Relaxed structures from a DFT study of interstitial Ni at the Ga core of the perfect 60° dislocation in GaP (F-43m)

They can include metastable forms and reference structures, such as a clean host or a free molecule. Learned potentials proposed many of the starting structures, and made any amorphous part.

The host after the guest has left (288 Ga and 288 P atoms), relaxed in r2SCAN:
576
Lattice="18.2202 -18.9769 -0.8794 21.7806 18.9769 0.4988 0 0 15.4207" pbc="T T T"
P 23.851 -0.423 -0.223
P 22.121 -3.573 0.004
Ga 17.618 -2.776 -0.013
Ga 24.336 -2.766 0.008
P 20.068 -6.731 0.147
Ga 22.285 -5.942 0.127
P 15.47 -3.615 0.07
P 19.855 -16.219 0.193
Ga 15.506 -15.426 0.248
Ga 22.145 -15.422 0.193
P 22.3 -13.049 0.22
Ga 17.868 -12.258 0.247
Ga 24.574 -12.288 0.237
P 17.907 -9.897 0.248
P 24.623 -9.89 0.215
Ga 20.123 -9.098 0.205
P 26.88 -6.659 0.192
Ga 15.636 -5.962 0.204
P 29.165 -3.303 0.178
P 15.652 -13.067 0.305
Ga 26.877 -9.084 0.255
Ga 29.133 -5.768 0.256
P 10.66 -0.667 0.267
Ga 13.527 -9.128 0.361
P 13.47 -6.8 0.363
Ga 11.184 -2.936 0.388
P 11.33 -9.905 0.484
Ga 31.621 -2.643 0.473
Ga 9.107 -6.141 0.59
P 38.893 -0.429 0.638
P 6.884 -6.794 0.696
P 9.096 -3.853 0.71
P 32.245 -0.32 0.708
Ga 34.559 0.417 0.668
Ga 4.982 -2.759 0.845
P 35.062 2.75 0.806
Ga 33.122 6.761 0.926
P 5.521 -0.44 1.038
Ga 7.87 0.288 1.047
Ga 1.175 0.413 1.012
Ga 30.907 3.803 0.967
P 30.897 6.099 1.024
P 8.49 2.621 1.109
P 28.75 2.996 1.122
Ga 28.668 9.871 1.126
Ga 10.911 3.308 1.233
P 10.881 5.765 1.214
Ga 26.498 6.798 1.2
P 13.133 9.075 1.235
P 26.462 9.122 1.219
P 24.337 5.941 1.31
Ga 13.126 6.649 1.284
P 19.874 9.07 1.333
Ga 15.388 9.867 1.306
Ga 22.09 9.876 1.309
P 22.146 12.238 1.338
P 15.451 12.261 1.312
Ga 24.363 13.056 1.299
P 15.622 2.718 1.412
Ga 17.836 3.534 1.441
Ga 24.463 3.591 1.368
P 17.694 5.906 1.361
Ga 19.911 6.703 1.358
Ga 17.723 13.026 1.354
P 17.917 15.395 1.415
P 24.534 15.412 1.378
Ga 20.204 16.205 1.422
P 13.863 -0.521 1.498
P 22.314 2.743 1.454
Ga 16.011 0.36 1.595
P 20.527 -0.431 1.68
P 27.163 -0.348 1.704
Ga 22.694 0.396 1.664
P 18.758 -3.581 1.937
Ga 20.945 -2.779 1.902
P 25.574 -3.521 1.979
Ga 14.347 -2.819 1.979
Ga 27.828 -2.665 2.034
Ga 29.071 0.864 1.975
Ga 18.789 -15.415 2.129
Ga 21.195 -12.255 2.148
P 21.244 -9.883 2.135
Ga 23.484 -9.099 2.133
P 16.746 -6.75 2.132
P 23.448 -6.717 2.071
Ga 18.936 -5.941 2.066
Ga 25.685 -5.906 2.096
P 16.542 -16.241 2.163
P 18.954 -13.051 2.167
Ga 14.6 -12.248 2.247
P 27.998 -9.926 2.201
Ga 16.81 -9.102 2.18
P 30.266 -6.624 2.214
P 14.615 -9.909 2.275
Ga 12.373 -6.039 2.307
P 12.256 -3.72 2.294
Ga 10.229 -9.167 2.434
Ga 32.556 -5.894 2.354
P 32.714 -3.506 2.407
P 10.203 -6.863 2.491
Ga 35.063 -2.761 2.468
Ga 5.844 -5.978 2.647
P 35.573 -0.425 2.583
Ga 37.862 0.394 2.574
P 5.931 -3.64 2.748
Ga 8.143 -2.981 2.677
Ga 31.365 0.685 2.681
Ga 34.103 3.635 2.754
P 34.177 5.963 2.833
P 2.207 -0.408 2.934
P 31.9 2.957 2.865
P 8.761 -0.715 2.999
Ga 4.5 0.401 2.964
P 5.012 2.741 2.997
Ga 7.365 3.464 3.031
Ga 29.805 6.828 2.975
P 29.774 9.136 3.032
Ga 27.65 3.754 3.07
P 7.467 5.863 3.051
P 27.609 6.064 3.111
Ga 9.751 6.616 3.121
Ga 12.008 9.915 3.143
P 12.172 2.602 3.198
P 14.303 5.878 3.234
Ga 23.229 6.729 3.242
P 16.519 9.071 3.242
P 23.185 9.083 3.229
Ga 25.379 9.903 3.162
P 25.413 12.243 3.211
Ga 12.618 0.231 3.316
P 25.571 2.796 3.301
Ga 14.407 3.486 3.3
P 21.038 5.913 3.29
Ga 16.541 6.687 3.276
Ga 18.759 9.859 3.261
P 18.824 12.23 3.279
Ga 21.065 13.033 3.276
P 21.26 15.396 3.34
Ga 23.509 16.23 3.321
P 19.001 2.74 3.392
Ga 21.187 3.552 3.367
P 17.193 -0.436 3.569
P 23.851 -0.423 3.631
Ga 19.367 0.385 3.568
Ga 25.981 0.471 3.585
Ga 17.618 -2.776 3.842
P 15.47 -3.615 3.925
P 22.121 -3.574 3.859
Ga 24.336 -2.766 3.863
P 19.855 -16.219 4.049
Ga 22.145 -15.422 4.048
P 20.068 -6.731 4.002
P 26.88 -6.659 4.047
Ga 22.285 -5.942 3.983
P 29.167 -3.302 4.033
Ga 15.507 -15.426 4.103
P 22.301 -13.049 4.075
Ga 17.868 -12.258 4.102
Ga 24.574 -12.288 4.092
P 17.907 -9.897 4.103
P 24.623 -9.89 4.071
Ga 20.123 -9.098 4.061
Ga 26.877 -9.084 4.11
Ga 15.636 -5.962 4.06
Ga 29.133 -5.767 4.111
P 10.66 -0.667 4.122
P 15.653 -13.067 4.16
Ga 13.527 -9.128 4.217
P 13.47 -6.8 4.218
Ga 11.184 -2.936 4.244
P 11.33 -9.905 4.339
Ga 31.623 -2.642 4.328
Ga 9.107 -6.14 4.446
P 38.893 -0.429 4.492
Ga 34.562 0.416 4.523
P 6.884 -6.793 4.551
P 9.096 -3.853 4.565
P 32.251 -0.32 4.565
Ga 4.982 -2.759 4.7
P 35.064 2.75 4.662
Ga 30.906 3.804 4.823
Ga 33.122 6.761 4.781
P 5.521 -0.44 4.893
Ga 7.87 0.289 4.902
Ga 1.175 0.413 4.867
P 30.896 6.099 4.88
P 8.49 2.621 4.964
P 28.748 2.997 4.976
Ga 28.668 9.871 4.981
Ga 10.911 3.308 5.088
P 10.881 5.765 5.069
Ga 13.125 6.649 5.139
Ga 26.498 6.799 5.055
P 13.133 9.075 5.09
P 26.462 9.122 5.074
Ga 24.462 3.592 5.223
P 17.694 5.905 5.216
P 24.337 5.941 5.165
Ga 19.911 6.703 5.214
P 19.874 9.07 5.188
Ga 15.388 9.867 5.161
Ga 22.09 9.876 5.164
P 22.146 12.238 5.194
P 15.451 12.26 5.167
Ga 17.723 13.026 5.209
Ga 24.363 13.056 5.155
P 24.534 15.412 5.233
P 15.622 2.718 5.267
P 22.314 2.743 5.309
Ga 17.836 3.534 5.296
P 17.918 15.395 5.27
Ga 20.205 16.205 5.278
P 13.863 -0.521 5.353
Ga 16.011 0.36 5.45
P 20.527 -0.431 5.535
Ga 22.695 0.396 5.519
P 27.161 -0.347 5.559
P 18.758 -3.581 5.792
P 25.574 -3.521 5.834
Ga 14.347 -2.819 5.834
Ga 20.945 -2.779 5.757
Ga 29.071 0.863 5.823
P 23.448 -6.716 5.926
Ga 18.936 -5.941 5.922
Ga 27.828 -2.664 5.888
P 16.543 -16.24 6.018
Ga 18.79 -15.415 5.984
P 18.954 -13.051 6.023
Ga 21.195 -12.255 6.003
P 21.244 -9.883 5.99
Ga 16.81 -9.102 6.035
Ga 23.484 -9.099 5.988
P 16.746 -6.75 5.987
Ga 25.685 -5.906 5.951
Ga 14.6 -12.248 6.102
P 14.615 -9.909 6.13
P 27.998 -9.926 6.056
P 30.266 -6.624 6.069
P 12.256 -3.72 6.149
Ga 12.373 -6.039 6.162
Ga 32.556 -5.895 6.209
Ga 10.229 -9.166 6.289
P 10.203 -6.862 6.347
P 32.715 -3.506 6.262
Ga 35.063 -2.761 6.324
P 35.575 -0.426 6.439
Ga 37.863 0.394 6.429
Ga 5.844 -5.978 6.502
Ga 8.143 -2.981 6.532
Ga 31.364 0.684 6.533
P 5.931 -3.64 6.603
Ga 34.102 3.635 6.609
P 31.9 2.956 6.72
P 34.177 5.963 6.688
P 2.207 -0.408 6.789
Ga 4.5 0.402 6.819
Ga 29.805 6.829 6.831
P 8.761 -0.714 6.854
P 5.012 2.741 6.853
Ga 7.365 3.464 6.886
Ga 27.65 3.755 6.925
P 7.467 5.863 6.907
P 29.774 9.136 6.887
P 27.609 6.065 6.966
Ga 9.751 6.616 6.976
Ga 12.008 9.915 6.998
Ga 25.379 9.903 7.017
P 12.172 2.602 7.053
P 14.303 5.878 7.089
P 21.038 5.913 7.145
Ga 16.541 6.687 7.131
Ga 23.229 6.729 7.097
P 16.519 9.07 7.097
P 23.185 9.083 7.084
Ga 18.759 9.859 7.116
P 18.824 12.23 7.134
P 25.413 12.243 7.066
Ga 21.065 13.033 7.131
Ga 12.618 0.231 7.171
P 19.001 2.74 7.247
P 25.571 2.797 7.156
Ga 14.407 3.486 7.155
Ga 21.187 3.552 7.223
P 21.26 15.396 7.195
Ga 23.509 16.23 7.176
P 17.193 -0.436 7.424
Ga 19.366 0.385 7.423
Ga 25.981 0.472 7.441
P 23.851 -0.423 7.487
P 22.121 -3.573 7.714
Ga 17.618 -2.776 7.698
Ga 24.336 -2.766 7.718
Ga 22.285 -5.942 7.838
P 15.47 -3.615 7.78
P 19.856 -16.219 7.904
Ga 22.145 -15.422 7.903
P 22.301 -13.049 7.93
Ga 24.574 -12.288 7.947
P 24.623 -9.89 7.926
Ga 20.123 -9.098 7.916
P 20.068 -6.731 7.857
P 26.88 -6.659 7.902
Ga 15.636 -5.962 7.915
P 29.166 -3.302 7.888
Ga 15.507 -15.426 7.958
P 15.653 -13.067 8.015
Ga 17.868 -12.258 7.957
P 17.907 -9.897 7.958
Ga 26.877 -9.084 7.965
Ga 29.132 -5.767 7.966
P 10.66 -0.667 7.978
Ga 13.527 -9.128 8.072
P 13.47 -6.8 8.073
Ga 11.184 -2.936 8.099
P 11.33 -9.905 8.194
Ga 31.622 -2.643 8.183
Ga 9.107 -6.14 8.301
P 38.894 -0.429 8.348
P 6.884 -6.793 8.406
P 9.096 -3.853 8.42
P 32.249 -0.321 8.419
Ga 34.562 0.417 8.377
P 35.064 2.75 8.517
Ga 4.982 -2.759 8.556
Ga 33.122 6.761 8.636
P 5.52 -0.44 8.749
Ga 1.175 0.413 8.723
Ga 30.906 3.804 8.678
P 30.897 6.099 8.735
Ga 7.869 0.289 8.757
P 8.49 2.621 8.819
P 28.748 2.997 8.831
Ga 28.668 9.871 8.837
Ga 10.911 3.308 8.943
P 10.881 5.765 8.924
Ga 26.498 6.799 8.911
P 13.133 9.075 8.945
P 26.462 9.122 8.929
P 24.337 5.941 9.02
Ga 13.125 6.649 8.994
P 19.874 9.07 9.043
Ga 15.388 9.867 9.016
Ga 22.09 9.876 9.02
P 22.146 12.238 9.049
P 15.451 12.26 9.022
Ga 24.363 13.056 9.01
P 15.622 2.718 9.122
Ga 24.462 3.592 9.078
P 17.694 5.906 9.072
Ga 19.911 6.703 9.069
Ga 17.723 13.026 9.065
P 17.918 15.395 9.125
P 24.533 15.412 9.088
Ga 20.205 16.205 9.133
P 13.863 -0.521 9.208
P 22.314 2.743 9.165
Ga 17.836 3.534 9.151
Ga 16.011 0.36 9.305
P 20.527 -0.431 9.39
P 27.161 -0.347 9.414
Ga 22.694 0.396 9.374
P 18.758 -3.581 9.647
Ga 20.945 -2.779 9.612
P 25.574 -3.521 9.689
Ga 14.347 -2.819 9.689
Ga 27.827 -2.664 9.744
Ga 29.072 0.863 9.677
Ga 18.79 -15.415 9.839
P 21.244 -9.883 9.846
Ga 23.484 -9.099 9.843
P 16.746 -6.75 9.843
P 23.448 -6.717 9.781
Ga 18.936 -5.941 9.777
Ga 25.684 -5.906 9.806
P 16.542 -16.24 9.873
P 18.954 -13.051 9.878
Ga 21.195 -12.255 9.858
P 27.998 -9.926 9.911
Ga 16.81 -9.102 9.89
P 30.266 -6.624 9.924
Ga 14.6 -12.248 9.957
P 14.615 -9.909 9.985
Ga 12.373 -6.039 10.017
P 12.256 -3.72 10.004
Ga 10.229 -9.167 10.144
Ga 32.555 -5.894 10.064
P 32.714 -3.506 10.117
P 10.203 -6.863 10.202
Ga 35.063 -2.761 10.178
P 35.574 -0.425 10.294
Ga 37.863 0.394 10.284
Ga 5.844 -5.978 10.357
Ga 8.143 -2.981 10.388
Ga 31.364 0.684 10.388
P 5.931 -3.64 10.458
Ga 34.102 3.635 10.464
P 34.177 5.963 10.543
P 2.206 -0.408 10.645
P 31.9 2.956 10.575
P 8.761 -0.714 10.709
Ga 4.5 0.402 10.674
P 5.012 2.741 10.708
Ga 7.365 3.464 10.742
Ga 29.805 6.829 10.685
P 29.774 9.136 10.742
Ga 27.65 3.755 10.779
P 7.467 5.863 10.762
P 27.609 6.065 10.821
Ga 9.751 6.616 10.831
P 12.172 2.602 10.908
P 14.303 5.878 10.944
P 23.185 9.083 10.94
Ga 12.008 9.915 10.853
Ga 25.379 9.903 10.873
P 25.413 12.243 10.921
Ga 12.618 0.231 11.026
P 25.572 2.796 11.011
Ga 14.407 3.486 11.011
P 21.038 5.913 11.001
Ga 16.541 6.687 10.986
Ga 23.229 6.729 10.952
P 16.519 9.071 10.952
Ga 18.759 9.859 10.971
P 18.824 12.23 10.989
Ga 21.065 13.033 10.986
Ga 23.509 16.23 11.031
P 19.001 2.74 11.102
Ga 21.187 3.552 11.078
P 21.26 15.396 11.051
P 17.193 -0.435 11.279
P 23.85 -0.423 11.342
Ga 19.367 0.385 11.279
Ga 25.98 0.471 11.296
P 15.47 -3.615 11.635
P 22.121 -3.574 11.569
Ga 17.618 -2.776 11.553
Ga 24.336 -2.767 11.573
P 20.068 -6.731 11.712
Ga 22.285 -5.942 11.693
P 29.166 -3.302 11.743
P 19.855 -16.219 11.759
Ga 15.507 -15.426 11.813
Ga 22.145 -15.422 11.758
P 22.301 -13.049 11.785
Ga 17.868 -12.258 11.812
Ga 24.574 -12.288 11.803
P 17.907 -9.897 11.813
P 24.623 -9.89 11.781
Ga 20.123 -9.098 11.771
Ga 26.877 -9.084 11.82
P 26.88 -6.659 11.758
Ga 15.636 -5.962 11.77
Ga 29.132 -5.767 11.822
P 10.66 -0.667 11.832
P 15.653 -13.067 11.871
Ga 13.527 -9.128 11.927
P 13.47 -6.8 11.928
P 11.33 -9.904 12.049
Ga 11.184 -2.936 11.954
Ga 31.622 -2.643 12.038
Ga 9.107 -6.141 12.156
P 38.893 -0.429 12.203
Ga 34.562 0.417 12.232
P 6.884 -6.794 12.261
P 9.096 -3.853 12.275
P 32.25 -0.321 12.273
Ga 4.982 -2.759 12.411
P 35.064 2.75 12.372
Ga 30.906 3.804 12.532
Ga 33.122 6.761 12.491
P 5.52 -0.44 12.604
Ga 7.869 0.289 12.612
Ga 1.174 0.413 12.578
P 30.897 6.099 12.59
P 8.49 2.621 12.675
P 28.748 2.998 12.686
Ga 28.668 9.871 12.692
Ga 10.911 3.308 12.798
P 10.881 5.765 12.779
Ga 13.125 6.649 12.849
Ga 26.498 6.798 12.766
P 13.133 9.075 12.8
P 26.462 9.122 12.785
Ga 24.463 3.592 12.933
P 17.694 5.905 12.927
P 24.337 5.941 12.876
Ga 19.911 6.703 12.924
P 19.874 9.07 12.899
Ga 15.388 9.867 12.872
Ga 22.09 9.876 12.875
P 22.146 12.238 12.904
P 15.451 12.261 12.877
Ga 17.723 13.026 12.92
Ga 24.363 13.056 12.865
P 24.534 15.412 12.944
P 15.622 2.718 12.978
P 22.315 2.743 13.02
Ga 17.836 3.534 13.006
P 17.917 15.395 12.981
Ga 20.204 16.205 12.988
P 13.863 -0.521 13.063
P 20.527 -0.431 13.245
Ga 16.011 0.36 13.16
Ga 22.695 0.396 13.23
P 27.161 -0.347 13.27
P 18.758 -3.581 13.502
P 25.573 -3.522 13.544
Ga 14.347 -2.819 13.544
Ga 20.945 -2.779 13.467
Ga 29.072 0.863 13.528
P 23.448 -6.717 13.636
Ga 18.936 -5.941 13.632
Ga 27.827 -2.664 13.598
P 16.542 -16.241 13.728
Ga 18.789 -15.415 13.694
P 18.954 -13.051 13.733
Ga 21.195 -12.255 13.713
P 21.244 -9.883 13.701
Ga 16.81 -9.102 13.745
Ga 23.484 -9.099 13.698
P 16.746 -6.75 13.698
Ga 25.684 -5.906 13.661
Ga 14.6 -12.248 13.812
P 14.615 -9.909 13.84
P 27.998 -9.926 13.766
P 30.266 -6.624 13.779
Ga 12.373 -6.039 13.873
Ga 32.555 -5.894 13.92
P 12.256 -3.72 13.86
Ga 10.229 -9.167 13.999
P 32.713 -3.505 13.973
Ga 35.062 -2.761 14.034
P 10.203 -6.863 14.057
Ga 37.861 0.394 14.14
Ga 5.844 -5.978 14.213
Ga 8.143 -2.981 14.243
P 35.572 -0.425 14.15
Ga 31.361 0.684 14.241
P 5.931 -3.641 14.313
Ga 34.102 3.636 14.318
P 31.9 2.955 14.429
P 34.177 5.963 14.398
P 2.207 -0.408 14.5
Ga 4.5 0.402 14.529
Ga 29.805 6.829 14.541
P 8.762 -0.715 14.564
P 5.012 2.741 14.563
Ga 7.365 3.464 14.597
Ga 27.651 3.754 14.637
P 7.467 5.863 14.617
P 29.774 9.136 14.597
P 27.609 6.064 14.677
Ga 9.751 6.616 14.687
Ga 12.008 9.915 14.708
Ga 25.379 9.903 14.728
P 12.172 2.602 14.763
P 14.303 5.878 14.799
Ga 16.541 6.687 14.842
Ga 23.229 6.729 14.807
P 16.519 9.071 14.807
P 23.185 9.083 14.795
Ga 18.759 9.859 14.826
P 18.824 12.23 14.844
P 25.413 12.243 14.776
Ga 21.065 13.033 14.841
Ga 12.618 0.231 14.881
P 25.572 2.796 14.867
Ga 14.407 3.486 14.866
Ga 21.187 3.552 14.933
P 21.038 5.913 14.856
P 21.26 15.396 14.906
Ga 23.509 16.23 14.886
P 19.001 2.74 14.957
P 17.193 -0.436 15.134
Ga 19.367 0.385 15.134
Ga 25.981 0.472 15.152
